r²SCANh run on ZrCd₈Ag₁₆Si₇S₃₂ (space group No. 8) finished: magnetic moment = 0.0 μB/atom
r2SCAN run on Sb₈Se₃(011̄8) (space group No. 166) (remark: perhaps lowered by a distortion) finished: surface energy = 0.3 J/m2
r²SCANh run on Ta₈Zn₁₅PbN₂₄ (space group No. 1) finished: calculated band gap with spin-orbit coupling = 2.27 eV, density = 7.97 g/cm³, energy above competing phases = 53 meV/atom
r2SCAN run on Lu5Ga3 (space group P63/mcm) finished: formation energy = -0.5 eV/atom
r²SCANh run on Be8SnGe7As4P12 (space group P1) finished: calculated band gap = 1.5 eV
r2SCAN run on Ta3Nb5 (space group P4/mmm) finished: formation energy = 0.0 eV/atom
r2SCAN run on Pd₆SrAs₄(112̄2) (space group No. 187) finished: work function = 4.0 eV
the study of adsorption in HSE06 (starting from r²SCAN's structures) run on Ni2As (space group Cmc21), (131) surface finished: adsorption energy of CH3 by HSE06 = 0.29 eV
r2SCAN run on Zr4PtAl (space group I422) finished: bulk modulus = 125 GPa
r2SCAN run on ZnAu₅La (space group No. 62) finished: magnetic moment = 0.0 μB/atom
r2SCAN run on IrTiO₄ (space group No. 65) finished: elongation of the equilibrium shape = 1.14, flatness of the equilibrium shape = 1.42, share of the equilibrium shape on its main form of face = 35 %, mean surface energy of the equilibrium shape = 1.391 J/m², formation energy of a 5 nm particle = -1.942 eV per atom, sphericity of the equilibrium shape = 0.89
r2SCAN run on fcc Fe₂₃B₆ finished: bulk modulus = 190 GPa
PBEsol run on Al₃₆MnTi₃₆Zr₃₅ (space group No. 166) (remark: the magnetic order is undecided) finished: magnetic moment = 0.0 μB/atom
HSE06 run on CuEr₃GeS₇ (space group No. 173) (remark: 4f levels left out) finished: calculated least direct gap = 2.76 eV, calculated band gap with spin-orbit coupling = 2.75 eV
HSE06 run on Sc3AuN (space group Pm-3m) finished: calculated band gap = 0.0 eV
r²SCAN+rVV10 run on Zn₂MgTe₂S (space group No. 44) finished: bulk modulus = 54 GPa
r2SCAN run on Ga₂Li₂TeSe₃ (space group No. 5) finished: calculated band gap = 2.5 eV
r2SCAN run on V₄SiC₂ (space group No. 63), dilute Bi solute finished: heat of solution of Bi = 2.51 eV, heat of solution of Bi at saturation = 2.51 eV, change of volume by one atom of Bi = 11.9 Å³
r2SCAN run on Hf₂Sc₃N₄ (space group No. 12) finished: density = 7.89 g/cm³, energy above competing phases = 74 meV/atom, cohesive energy = 6.77 eV/atom, states at Fermi level = 0.31 per eV per atom
r2SCAN run on ZnCu₂GeTe₂S₂ (space group No. 5) finished: shear modulus = 31 GPa, Young's modulus = 80 GPa
r2SCAN run on Cu7GaAl4 (space group P-1) finished: bulk modulus = 138 GPa
r2SCAN run on Ra2NiScPO3 (space group P4/nmm), neutral O vacancy, O-rich finished: formation energy = 6.1 eV
r²SCAN, against HSE06's band edges run on SnSi2O6 (space group C2/c), interstitial Ag finished: defect's donor level, below the conduction-band bottom = 0.92 eV, defect's deepest level, from the nearer band edge = 1.00 eV
PBEsol run on Hf₁₆MnBa₁₅O₄₈ (space group No. 107) finished: volume = 14 Å³/atom